Compound, Symmetry, System, Method, Remark, Result
TiNb(001) slab, P4/nmm, 19.3 Å slab, r²SCAN, -, mean density of states in a window of roughly ±0.2 eV centred on EF 1.445 states/eV per atom
W4STe7, P3m1, "neutral Te vacancy (site 7 of 7), 36-atom cell, from the pure elements", MACE-MPA-0 (machine-learned potential), doubtful: it includes the strain energy of another functional's geometry, E_form 2.00 eV
Ni₅GaAs, P4/mmm, "point defect Co_As, 1 out of 4", GAM, -, substitution energy E_sub 3.12 eV
HfPd6Zn5, Cmmm, "neutral Hf-on-Zn antisite (site 1 of 3), 36-atom cell", HSE06, -, mean density of states in a window of roughly ±0.4 eV centred on EF 0.318 states/eV per atom
ordered Cd₀.₂₅Zn₀.₇₅Te, R3m, -, r²SCAN, -, calculated direct band gap 1.396 eV
Pb₃CdSeTe₃, Pmmm, "point defect Pb_Te (q = 0) (site 1 of 2), supercell of 32 atoms", r2SCAN+rVV10, "doubtful: the moment doesn't fit the electron count, so bands are partly filled on this k-mesh", total spin magnetic moment of the cell 0.990 μ_B; max. atomic spin moment ms 0.190 μ_B
K₂TiF₅, Immm, -, SevenNet-0 (machine-learned potential), -, Voigt–Reuss–Hill shear modulus 15.35 GPa; E_Hill 40.46 GPa; Poisson's ratio (Voigt–Reuss–Hill average) 0.318; polycrystalline longitudinal elastic wave velocity vl 4.716 km/s; shear sound speed (polycrystalline) 2.437 km/s; Debye temperature ΘD from the average sound velocity 311.4 K
Cs₂InCrI₆(110) slab, Fm3̄m, 16.6 Å slab, GGA-PBEsol, not the ground state, IP 5.44 eV
CoPt₄Cu₅(100) slab, P1̄, 8.5 Å slab, HSE06, -, calculated energy band gap 0.00 eV
Nb2Se3, P3m1, "sheet, 1 layer", HSE06+D3(BJ), -, mean density of states in a window of roughly ±0.2 eV centred on EF 0.361 states/eV per atom
Sc₄IrCo₂, R3̄m, -, PET-OMat-S (machine-learned potential), without LO-TO splitting, highest-frequency Γ mode without LO–TO splitting 266 1/cm
Ti₆CoSb₂, P6̄2m, -, PBEsol+DMFT, -, long-time d-shell moment in the paramagnet (maximum over sites) 0.186 μ_B; largest instantaneous d-shell moment m_inst 1.691 μ_B
In₂Al₂Te₅S, Cm, -, r2SCAN+D3(BJ), -, calculated energy band gap 0.78 eV
Ge₃Bi₂S₆, R3m, "point defect Biᵢ (q = 0), 33-site supercell, all Δμ = 0 relative to the elemental phases", rVV10, -, E_form 0.71 eV
Rb₄Al₃InBi₄H₄, P3m1, -, GGA-PBEsol, -, "direction-averaged hole mass mh (harmonic mean) 0.071 m₀; E_mix (ref. RbInBiH and RbAlBiH, both P3m1) 1.233 meV/atom"
vanadium diboride, P3̄m1, -, GGA-PBEsol, -, mean density of states in a window of roughly ±0.4 eV centred on EF 0.393 states/eV per atom
cadmium indate, I4₁/amd, "point defect Ru_In, 1 out of 8", HSE06, doubtful: the cell isn't fully relaxed, calculated width of the largest electronic gap close to EF 0.895 eV; calculated HOMO-LUMO energy gap ΔEHL 0.895 eV; total spin magnetic moment of the cell 1 μ_B; max. atomic spin moment ms 0.775 μ_B
L12 Ni₃Ge, -, "point defect Li_Ge, 1 out of 8", MACE-MPA-0 (machine-learned potential), -, substitution energy E_sub 0.96 eV
YSiTe₃, -, sheet, HISS, -, calculated width of the largest electronic gap close to EF 2.028 eV; calculated HOMO-LUMO energy gap ΔEHL 2.028 eV
LaYRh4Si4, Cmmm, -, r2SCAN+SOC, -, mean density of states in a window of roughly ±0.4 eV centred on EF 0.447 states/eV per atom
MoAl4, Cm, "Ag substituting for Mo (11-fold site), 1 in 6", r²SCAN, -, mean density of states in a window of roughly ±0.4 eV centred on EF 0.237 states/eV per atom
RhPd, P3̄m1, -, r²SCAN, -, formation energy 0.08 eV atom⁻¹
CsSnFBr₂(010) slab, P2₁/m, 6.6 Å slab, HSE06, "doubtful: the cells may differ in a second way, such as a distortion that only some of them made, so their differences needn't come from the stated change", electron affinity χ 2.13 eV
HfGe₅N₈, R3̄m, "point defect Hᵢ (q = 0), 28-site supercell, all Δμ = 0 relative to the elemental phases", AM05, doubtful: it includes the strain energy of another functional's geometry, E_form 0.98 eV